r2SCAN run on CaMg2As2 (P-3m1) finished: m_e* = 0.41 m_0
r2SCAN run on cubic MoHgBa2O6 (Fm-3m, #225) finished: m_e* = 2.61 m_0
r2SCAN+rVV10 run on orthorhombic InSeBr (indium selenide bromide) (Pmmn, #59) finished: m_e* = 0.55 m_0
r2SCAN run on CaZn3O4 (I-42m) finished: m_e* = 0.30 m_0
r2SCAN+rVV10 run on Rb4PdS (I41/amd) finished: m_e* = 0.58 m_0
r2SCAN run on tetragonal ZnMgLi2Sb2 (I-42d, #122) finished: m_e* = 0.34 m_0
r2SCAN+D4 run on tetragonal Bi2O2ICl (P4mm, #99) finished: m_e* = 0.39 m_0
r2SCAN+D4 run on trigonal Ag2TeI6 (P-31m, #162) finished: m_e* = 0.71 m_0
r2SCAN run on hexagonal SrGa2O4 (strontium gallate) (P6_322, #182) finished: m_e* = 0.39 m_0
r2SCAN+rVV10 run on rhombohedral PtGeSe (R3, #146) finished: m_e* = 0.31 m_0
r2SCAN run on zinc-blende copper(I) chloride (F-43m, #216) finished: m_e* = 0.29 m_0; vs experiment: electron mass 0.42 m_e (zinc blende)
r2SCAN run on hexagonal Tl2TeO3 (thallium tellurite) (P6_3, #173) finished: m_e* = 0.88 m_0
r2SCAN+D4 run on orthorhombic Zn2Si2As3P (Fmm2, #42) finished: m_e* = 0.20 m_0
r2SCAN run on CdIn2S4 (I-4) finished: m_e* = 0.23 m_0; vs experiment: CdIn2S4 (phase not stated): electron mass 0.19 m_e (70 to 500 K, Hall and Seebeck effects)
r2SCAN+rVV10 run on orthorhombic SnAs2S (Pmn2_1, #31) finished: m_e* = 0.24 m_0
r2SCAN run on rhombohedral V2Cu3Li3Se8 (R3m, #160) finished: m_e* = 3.45 m_0